Simulation summary

Crystal; System; Method; Remark; ΔEf, charge state +1 [eV]; ΔEf, charge state 0 [eV]
Si on C's site near the interface of SiO2 on the polar faces of 4H-SiC (model 3); 0.5 Å into the 4H-SiC from interface 2, the C face, (000-1), of 4H-SiC against SiO2, at a site bonded to 4 Si, Fermi level at the VBM of 4H-SiC, against Si and graphite; hybrid DFT (HSE06); "one site in one model; includes a wider rearrangement of the stack; not converged with the cell's size; not checked against measurements"; 2.57; 3.20